First-principles data

Calculations on ScFeC2 (Amm2) with PBEsol+DMFT yield a max. long-lived d moment (PM state) of 0.498 Bohr magnetons, a largest instantaneous d-shell moment m_inst of 1.784 Bohr magnetons and an effective mass enhancement of 1.509.
With PBEsol+DMFT, we obtain for ZrFeCo (Imma) a max. long-lived d moment (PM state) of 1.074 Bohr magnetons, a largest instantaneous d-shell moment m_inst of 2.069 Bohr magnetons and an effective mass enhancement of 2.100.
With PBEsol+DMFT, we obtain for Hf₄VSSe₉ (No. 156) a max. long-lived d moment (PM state) of 1.311 Bohr magnetons, a largest instantaneous d-shell moment m_inst of 2.073 Bohr magnetons and an effective mass enhancement of 2.264.
Calculations on MnFe₄ (No. 12) with PBEsol+DMFT yield a max. long-lived d moment (PM state) of 1.803 Bohr magnetons and a largest instantaneous d-shell moment m_inst of 2.616 Bohr magnetons.
Calculations on AgTlMnTe₂ (No. 22) with PBEsol+DMFT yield a max. long-lived d moment (PM state) of 4.719 Bohr magnetons and a largest instantaneous d-shell moment m_inst of 4.750 Bohr magnetons.
With PBEsol+DMFT, we obtain for LiCa₂CuO₄ (No. 123) a max. long-lived d moment (PM state) of 0.000 Bohr magnetons and a largest instantaneous d-shell moment m_inst of 0.810 Bohr magnetons.
Calculations on Co₄Ni (No. 71) with PBEsol+DMFT yield a max. long-lived d moment (PM state) of 0.890 Bohr magnetons, a largest instantaneous d-shell moment m_inst of 1.647 Bohr magnetons and an effective mass enhancement of 2.345.
With PBEsol+DMFT, we obtain for TiW₂Al₆ (No. 21) (under 6 GPa pressure) a max. long-lived d moment (PM state) of 0.341 Bohr magnetons, a largest instantaneous d-shell moment m_inst of 1.675 Bohr magnetons and an effective mass enhancement of 1.116.